DFT results

V_O + H near the interface of a-Al2O3 on a-SiO2, 0.6 Å from interface 1 on the amorphous Al2O3 side by r2SCAN meta-GGA (remark: one site in one model; includes a wider rearrangement of the stack; not checked against measurements) -> binding energy (positive if bound) relative to a free H atom (charge +1 before and after) 5.17 eV, binding energy (positive if bound) relative to a free H atom (Fermi level at mid-gap of amorphous Al2O3) 4.25 eV, binding energy (positive if bound) relative to a free H atom (Fermi level at the CBM of amorphous Al2O3) 2.90 eV
a Si dangling bond (backed by two Si and one O) with added H near the interface of SiO2 on Si(001) (model 3), 0.8 Å into the Si from interface 2 by r2SCAN meta-GGA (remark: one site in one model; a lower structure may be missing; the same calculation in HSE06 missed its lab check) -> binding energy (positive if bound) relative to a free H atom (charge 0 before and after) 3.37 eV, binding energy (positive if bound) relative to a free H atom (Fermi level at the VBM of Si) 3.09 eV, binding energy (positive if bound) relative to a free H atom (Fermi level at mid-gap of Si) 3.37 eV, binding energy (positive if bound) relative to a free H atom (Fermi level at the CBM of Si) 3.37 eV